crystal	symmetry	system	functional	remark	result
tetragonal CdIn2SnN4	I-42m, #121	-	PET-OMat-S (machine-learned potential)	-	formation energy 0.1 eV per atom
tetragonal ScPt2Sn	I4/mmm, #139	-	DFT (r2SCAN)	-	density of states within about 0.2 eV of the Fermi energy 0.475 states/eV per atom; Fermi-surface average of v_F 6.644 10⁵ m/s; isotropically averaged Drude plasma energy 5.822 eV; unscreened plasma energy in the basal plane 5.652 eV; unscreened plasma frequency along c 6.147 eV; ρ × λ (directional average) 10.43 10⁻¹⁶ Ω m²
orthorhombic ScIrGa2	Cmcm, #63	-	r2SCAN+D3(BJ)-ATM	-	calculated bandgap energy 0.0 eV
monoclinic Mg2VO3	C2/m, #12	-	hybrid DFT (HSE06)	-	formation energy -2.7 eV per atom
monoclinic Ba2AuIn3	Cm, #8	at 2 gigapascals	DFT (r2SCAN)	-	mean atomic volume 30 Å³ per atom
hexagonal MgScRh	P-62m, #189	-	vdW-DF3-opt1	-	formation energy -0.6 eV per atom
triclinic Bi2In2S5O	P1, #1	-	rev-vdW-DF2	doubtful: it includes the strain energy of another functional's geometry	ΔE_mix vs. R-3 BiInO3 and R-3 BiInS3 31.74 meV per atom
tetragonal Ba2SrMgO	P4/mmm, #123	-	DFT (r2SCAN)	-	formation energy -1.1 eV per atom